Simulation summary

crystal & system & functional & result \\
\hline
rock salt GaN with Sr on 4.17% of the cation sites and Hf on 4.17% of the cation sites & stress-free, one quasi-random Ga44Sr2Hf2N48 cell & r2SCAN+rVV10 & effective coordination number of Ga 5.7; mean bond length of Ga 2.112 Å; effective coordination number of Hf 6.0; mean bond length of Hf 2.185 Å; effective coordination number of Sr 6.0; mean bond length of Sr 2.385 Å \\
(Zn, Hf)-codoped w-GaN with Zn on 8.33% and Hf on 8.33% of cation sites & (0001) film at +2% biaxial strain, one quasi-random Ga40Zn4Hf4N48 cell & r2SCAN+rVV10 & effective coordination number of Ga 4.0; mean bond length of Ga 1.966 Å; effective coordination number of Zn 4.0; mean bond length of Zn 2.058 Å; effective coordination number of Hf 4.0; mean bond length of Hf 2.056 Å \\